Calculated properties

(11-20) Zn3CdO4 surface (P3m1), 8.4 Å film
functional: PBE
specific surface energy: 0.70 J/m²